{"formula": "BaCaSb4", "sg": "Pm, No. 6", "case": "(100) biaxial strain, ε_∥ = -3%, ε_⊥ = 0", "xc": "DFT (PBEsol)", "E_strained − E_unstrained [meV per atom]": 16.61, "mean in-plane stress (negative in compression) [GPa]": -3.069}
{"formula": "ZnSiN2", "sg": "R3m, No. 160", "case": "uniaxial [11-20] strain of -2.25%", "xc": "PET-OMAD-S (machine-learned potential)", "E_strained − E_unstrained [meV per atom]": 4.313, "uniaxial stress (tension positive) [GPa]": -5.829}
{"formula": "Ge2SbScSe5", "case": "sheet, biaxial strain ε_∥ = +1%", "xc": "DFT (PBEsol)", "E_strained − E_unstrained [meV per atom]": 1.413, "avg. in-plane σ_2D (tension > 0) [N/m]": 1.673}
{"formula": "Ru2RhCo", "sg": "P2/m, No. 10", "case": "+1.12% shear deformation between [100] and [010]", "xc": "MACE-MPA-0 (machine-learned potential)", "E_strained − E_unstrained [meV per atom]": 0.863, "tangential stress [GPa]": 1.839}
{"formula": "Rb2CdHfSe4", "sg": "P-6m2, No. 187", "case": "+1.5% (0001) biaxial strain", "xc": "PET-OMAD-S (machine-learned potential)", "E_strained − E_unstrained [meV per atom]": 2.844, "mean in-plane stress (negative in compression) [GPa]": 0.950}
{"formula": "In5P4As", "sg": "I-4m2, No. 119", "case": "-1.5% (001) biaxial strain", "xc": "DFT (PBE)", "E_strained − E_unstrained [meV per atom]": 3.216, "mean in-plane stress (negative in compression) [GPa]": -1.274}
{"formula": "TaNbC2", "sg": "R-3m, No. 166", "case": "-3% (0001) biaxial strain", "xc": "PET-MAD-S 1.6 (machine-learned potential)", "E_strained − E_unstrained [meV per atom]": 23.29, "mean in-plane stress (negative in compression) [GPa]": -12.14}
{"formula": "BiNbS2Se2", "case": "sheet, +4.5% biaxial strain in its plane", "xc": "DFT (PBE)", "E_strained − E_unstrained [meV per atom]": 30.88, "avg. in-plane σ_2D (tension > 0) [N/m]": 2.212}
{"formula": "Sn2GeSiO8", "sg": "Cmmm, No. 65", "case": "(001) biaxial strain, ε_∥ = +4.5%, ε_⊥ = 0", "xc": "MACE-MPA-0 (machine-learned potential)", "E_strained − E_unstrained [meV per atom]": 48.78, "mean in-plane stress (negative in compression) [GPa]": 14.03}
{"formula": "h-BN", "sg": "P63/mmc", "case": "+3% biaxial strain in the (0001) plane, other dimensions held", "xc": "rev-vdW-DF2", "E_strained − E_unstrained [meV per atom]": 49.88, "mean in-plane stress (negative in compression) [GPa]": 27.80}
{"formula": "Li2IrReO6", "sg": "R3, No. 146", "case": "+1% (0001) biaxial strain", "xc": "DFT (PBEsol)", "E_strained − E_unstrained [meV per atom]": 0.999, "mean in-plane stress (negative in compression) [GPa]": 1.909}
{"formula": "FePt2Ni9", "sg": "P4/mmm", "case": "+2% uniaxial strain along [001]", "xc": "EAM (force field)", "E_strained − E_unstrained [meV per atom]": 1.408, "uniaxial stress (tension positive) [GPa]": 2.051}